Simulation summary

- MnHgSe2 in R-3m, (11-20) surface, 6.7 Å film: PBEsol WF 4.87 eV
- Na2UO3 in C2/m, #12, (010) facet, t_film = 15.3 Å: r2SCAN (remark: doubtful) WF 1.99 eV
- Pt2NiCuAl6 in P3m1, #156, (11-20) facet, t_film = 6.2 Å: HSE06 WF 4.73 eV
- V3C2 in R-3c, (0001) surface, 4.6 Å film: PBEsol WF 5.34 eV
- CoAuIn in P3m1, #156, (11-20) facet, t_film = 8.9 Å: HSE06 WF 4.44 eV
- MgCoGe in P4/nmm, #129, (100) facet, t_film = 17.3 Å: PBEsol WF 4.33 eV
- MoO2, (110) film, about 10 Å thick, with S for the outermost O: r2SCAN WF 5.18 eV
- Fe2Co3Ni2 in R3m, #160, (11-20) facet, t_film = 4.9 Å: r2SCAN WF 4.30 eV
- Pd2Ag7 in P-31m, #162, (0001) facet, t_film = 13.9 Å: r²SCAN+SOC WF 4.36 eV
- cementite-type Cr3C, (001) facet, t_film = 6.7 Å: r²SCAN+rVV10 WF 4.62 eV
- SrMg6La5 in Immm, #71, (100) facet, t_film = 8.3 Å: r2SCAN WF 3.13 eV
- Au5Ag6Zn in Immm, #71, (001) facet, t_film = 18.1 Å: r2SCAN WF 4.55 eV
- MgZrSn, (001) thin film, around 8 Å in thickness, indices relative to the ordered structure's axes: PBEsol WF 4.26 eV
- Pd4Cu3Ga2, (10-10) film, about 7 Å thick (on the ordered crystal's own axes), with Mn for the outermost Cu: PBEsol WF 4.45 eV
- Ti2NbSb, (110) film, about 10 Å thick (on the ordered crystal's own axes), with P for the outermost Sb: HSE06 WF 3.99 eV
- Y2TeS in P63/mmc, #194, (11-20) facet, t_film = 8.0 Å: HSE06 WF 2.93 eV
- Y4RuCu2Zn in R-3m, #166, (11-20) facet, t_film = 12.2 Å: r2SCAN WF 3.28 eV
- Ti2ZnN, (10-10) thin film, with a thickness of about 13 Å: HSE06 WF 3.91 eV
- In2AsSb in C2/m, (010) surface, 10.1 Å film: r2SCAN WF 4.58 eV
- Ta3NbN4 in Imm2, #44, (100) facet, t_film = 7.3 Å: PBEsol WF 4.42 eV
- NbRh2Al, (110) film, about 8 Å thick, with Ga for the outermost Al: r2SCAN WF 4.50 eV
- CrPtNi3 in C2/m, (100) surface, 19.0 Å film: HSE06 WF 4.39 eV
- Sr2PdGa3 in P-6m2, #187, (11-20) facet, t_film = 8.7 Å: r2SCAN WF 3.34 eV
- Ba2PdGe in R3m, #160, (11-20) facet, t_film = 6.7 Å: vdW-DF3-opt1 WF 2.83 eV
- Ag2Al3 in R-3m, #166, (10-11) facet, t_film = 7.6 Å: r2SCAN WF 4.30 eV
- Pt5Ni in P-62m, (10-10) surface, 12.2 Å film: r2SCAN (remark: doubtful) WF 5.24 eV
- AuAsTe in C2/m, #12, (100) facet, t_film = 5.9 Å: MS0 WF 4.37 eV
- InGa4Al in C2/m, #12, (110) facet, t_film = 11.8 Å: r2SCAN WF 4.42 eV
- Mn3Fe2Co2 in R3m, #160, (11-20) facet, t_film = 4.8 Å: r2SCAN (remark: doubtful) WF 4.02 eV
- Ti3Ir2NiInAl2 in Amm2, (010) surface, 6.2 Å film: PBEsol WF 4.36 eV
- Sc4FeTe in C2/c, #15, (010) facet, t_film = 12.1 Å: HISS WF 3.07 eV
- Fe3Co3Pt2Ni2 in P4mm, (110) surface, 5.9 Å film: PBEsol WF 5.18 eV